First-principles data

When TlCl (CsCl structure, Pm-3m) is measured, the smallest direct gap is 3.41 eV (4.2 K, X6+ to X6-). With PBE, we obtain for cubic TlCl in Fm-3m a calculated lowest direct band-gap energy E_dir of 2.558 eV. Calculations on TaNb in Cmmm (+1.5% shear strain between [010] and [001]) with r2SCAN yield a D(E) averaged from about 0.2 eV below to about 0.2 eV above EF of 1.344 states/eV per atom, an average Fermi velocity of 5.525 10⁵ m/s, a ΔE vs. the undeformed cell of 0.727 meV atom⁻¹ and a shear component of the stress tensor of 0.901 GPa.